Calculated properties

We ran RPBE//rev-vdW-DF2 on the reaction C2H5* + O* → C2H4* + OH* on the Ru(10-15) surface and found that its activation barrier from the separately adsorbed reactants is 1.30 eV. When the reaction Mo(C6H6)* + O* → Mo(cyclo[CCHCHCHCHCH])* + OH* on Mo(110) is calculated with rev-vdW-DF2 (remark: this method missed its lab check), the activation barrier from the separately adsorbed reactants is 1.51 eV.